transition-state theory on RPBE with PBEsol's prefactor run on Cu adatom (single) on Cu(100), top layer Cu_3W in composition (remark: not checked against measurements; the search for paths was incomplete; a lower route may have been missed; a lower site may have been missed; the added element's arrangement is assumed; the prefactor is assumed, and may be tenfold off; only a scale, as the barrier is under 3 kT) finished: Γex per path for adatom exchange with a surface atom at 100 °C = 3.3e+11 s⁻¹, Γex per path for adatom exchange with a surface atom at 250 °C = 6.6e+11 s⁻¹, Γex per path for adatom exchange with a surface atom at 400 °C = 9.8e+11 s⁻¹
transition-state theory on RPBE with r²SCAN+rVV10's prefactor run on isolated Ru adatom on 2 ML of pseudomorphic Ag on Mo(110) (remark: not checked against measurements; the added element's arrangement is assumed; the prefactor is assumed, and may be tenfold off) finished: Γex per path for adatom exchange with a surface atom at 25 °C = 360000 s⁻¹, Γex per path for adatom exchange with a surface atom at 100 °C = 9e+06 s⁻¹, Γex per path for adatom exchange with a surface atom at 250 °C = 3.5e+08 s⁻¹, Γex per path for adatom exchange with a surface atom at 400 °C = 2.7e+09 s⁻¹